Simulation summary

[HSEsol] Ni2PtFe5 (I4/mmm): calculated bandgap energy = 0.0 eV
[TASK] Cs2SF2Br4 (I4/mmm): calculated direct gap Eg,dir = 2.376 eV
[HSEsol] C2H4P4 (Cc), at 3 GPa: calculated bandgap energy = 1.6 eV
[MS1] CS2 (Cmce), at 1.5 GPa (remark: doubtful): effective mass of electrons = 0.93 m0
[PBEsol] PbSnCa2AsP (P4mm): D(E) averaged from about 0.2 eV below to about 0.2 eV above EF = 0.230 states/eV per atom
[HSE06] HgSn4PbSe6 (P2/m), +2% biaxial strain in the (010) plane: calculated bandgap energy = 0.0 eV
[r²SCAN] Pt2ZrLaGe2 (P-3m1), on the lattice of LaZrNi2Ge2: nearest-neighbor distance averaged over all atoms = 2.608 Å, mean Pt-site bond distance (CN = 7) = 2.681 Å
[HISS] Sn2Co4CuMn (P4/mmm) (remark: doubtful: it relaxed to a cell whose proportions differ from the given one's by over 8%): D(E) averaged from about 0.4 eV below to about 0.4 eV above EF = 0.249 states/eV per atom, spin polarisation of the electronic states near the Fermi level = -19.04 %, largest local magnetic moment (spin contribution) = 4.194 Bohr magnetons
[mBEEF] MgK2SiSe4 (I-42m): formation energy = -1.0 eV/atom
[r²SCAN] Pb4SnSe2Te3 (Imm2), +1.5% biaxial strain in the (010) plane: hole effective mass mh* harmonically averaged over directions = 0.143 m0, E(ε) − E(0) = 3.016 meV per atom, average in-plane stress (tensile positive) = 1.063 GPa
[PBEsol] VOCl, sheet: net magnetization = 0.7 μB per atom
[HSE06] R-Nb2O5 (C2/m), +1.2% uniaxial strain along [001]: a = 12.79 Å, unit-cell parameter b = 3.808 Å, lattice constant c = 4.014 Å, theoretical density = 4.514 g/cm3, nearest-neighbor distance averaged over all atoms = 1.840 Å, smallest first-neighbour distance of niobium = 1.754 Å; vs experimental value: unstrained Nb2O5 (phase not stated): density = 4.55 g/cm³